Simulation summary

interstitial Rh in amorphous Ni$_{50}$Ta$_{50}$, starting positions at the largest voids, after relaxation, mean over sites by RPBE on r2SCAN geometries (remark: not checked against measurements; a learned potential made the glass; other atoms move most in some hops) → solution energy at the easiest hop's saddle (against bulk Rh) 1.04 eV
an extra Mg atom in amorphous Ru50Ta50, relaxed from the largest voids, mean over sites by PBEsol on r2SCAN geometries (remark: not checked against measurements; a learned potential made the glass; other atoms move most in some hops) → solution energy at the easiest hop's saddle (against bulk Mg) 2.54 eV
an extra Ru atom in amorphous Ru50Ti50, relaxed from the largest voids, mean over sites by RPBE on r2SCAN geometries (remark: not checked against measurements; a learned potential made the glass; some hops don't start from their lowest state; the glass settled further at some sites; some hops end in hardly any well) → solution energy at the easiest hop's saddle (against bulk Ru) 0.67 eV
interstitial Ru in amorphous Cu$_{50}$Zr$_{50}$, starting positions at the largest voids, after relaxation, mean over sites by r²SCAN (remark: not checked against measurements; a learned potential made the glass; some hops end in hardly any well) → solution energy at the easiest hop's saddle (against bulk Ru) 0.06 eV
interstitial Cu in amorphous Ni$_{50}$Ta$_{50}$, starting positions at the largest voids, after relaxation, mean over sites by RPBE on r2SCAN geometries (remark: not checked against measurements; a learned potential made the glass; other atoms move most in some hops) → solution energy at the easiest hop's saddle (against bulk Cu) 2.11 eV
interstitial W in amorphous Ru$_{50}$Zr$_{50}$, starting positions at the largest voids, after relaxation, mean over sites by RPBE on r2SCAN geometries (remark: not checked against measurements; a learned potential made the glass; other atoms move most in some hops) → solution energy at the easiest hop's saddle (against bulk W) 2.14 eV
interstitial Ni in amorphous Ni$_{60}$Nb$_{40}$, starting positions at the largest voids, after relaxation, mean over sites by r²SCAN (remark: not checked against measurements; a learned potential made the glass; other atoms move most in some hops) → solution energy at the easiest hop's saddle (against bulk Ni) 1.43 eV
an extra Hf atom in amorphous Ru50Ta50, relaxed from the largest voids, mean over sites by PBEsol on r2SCAN geometries (remark: not checked against measurements; a learned potential made the glass; some hops end in hardly any well) → solution energy at the easiest hop's saddle (against bulk Hf) 1.94 eV